Computed values

When a (100) slab of CrCuSr2O3S (P4/nmm, tetragonal) (9.7 Å film) is calculated with r2SCAN+rVV10 (remark: doubtful: it includes the strain energy of another functional's geometry), the surface formation energy is 1.2 J m-2.
We ran DD-RSH-CAM on HfMnAs2O8 (I-4m2, tetragonal) (remark: not the ground state) and found that its theoretical maximum gap around the Fermi energy is 6.057 eV, its theoretical HOMO-LUMO energy gap ΔEHL is 6.057 eV and its highest spin moment of any atom is 4.584 μ_B.
When a neutral Au vacancy in PdAu2Al6 (C2/m) (45-atom cell) is calculated with PBEsol, the density of electronic states g(E) within roughly 0.4 eV on either side of the Fermi level is 0.333 states/eV per atom.
When Hg2Cd2MgS5 (Imm2, orthorhombic) is calculated with PBEsol, the average electron effective mass is 0.09 m_e.
We ran MS-PBEl on a (110) slab of Al3Rh2Nb (P4/mmm, tetragonal) (6.2 Å film) and found that its theoretical Eg is 0.0 eV.
We ran PBEsol on a (001) slab of Ba2Se3 (P-1, triclinic) (6.5 Å film) and found that its electron affinity is 2.2 eV.
We ran HISS on Al2Ga2Mg (I4/mmm, tetragonal) and found that its density of electronic states g(E) within roughly 0.2 eV on either side of the Fermi level is 0.236 states/eV per atom.
When Mg4Pd2Ag3 (P-3m1) is calculated with HSE06, the density of electronic states g(E) within roughly 0.4 eV on either side of the Fermi level is 0.304 states/eV per atom.